Simulation summary

Calculations on a ferroelectric Pca2_1 Hf0.5Zr0.5O2(001) film sandwiched between Mo(110) electrodes under short-circuit conditions (8 cation planes thick, ordered alloy, bcc Mo strained to fit the film, single domain, polarization counted from cubic fluorite, with In in place of all the outermost cations and 1/2 O removed for each outermost cation at its top interface, polarized toward the top interface) with r2SCAN+rVV10 (remark: not checked against measurements; an interface reacted) yield an electric field across the film thickness (negative when opposing the polarisation) of 3.2 MV/cm.

Calculations on gaseous CoF(CO)2 (name: dicarbonylfluorocobalt) with binary-encounter-Bethe (BEB) theory on G0W0 levels//ωB97X-D3(BJ) (remark: not checked against measurements) yield a maximum of the total ionization cross section σ_ion(E) for electron collisions of 11.0 Å² and an electron kinetic energy at the ionisation cross-section peak (E_peak) of 108 eV.

Calculations on Pt(111) with a 1 ML pseudomorphic Cu cap with r2SCAN+rVV10 (remark: the program warned about an electronic state; the added element's arrangement is assumed) yield a work function of 4.7 eV.

With r2SCAN, we obtain for an O atom (bonded to 3 In and 1 Ga; to 2 In and 1 Ga without the defect; 3.05 Å from the defect) at an O vacancy holding two H (charge +2; as one H on metal and a hydroxyl; the missing O was bonded to 2 In and 2 Ga; nearest metals Ga at 1.8 Å, Ga at 1.9 Å, In at 2.7 Å, In at 3.2 Å and Ga at 3.5 Å) in a-In-Ga-O (cation ratio In:Ga = 2:1) (remark: not checked against measurements; a learned potential made the glass; includes a lasting rearrangement of the glass; without the cell's charged background, about 0.2 eV higher per unit of positive charge; with the core hole its sign may differ) an initial-state oxygen 1s core-electron binding energy minus its mean value in the film without defects of 0.68 eV and a ΔE_B(O 1s, initial state) with respect to the same site in the defect-free cell of 0.25 eV.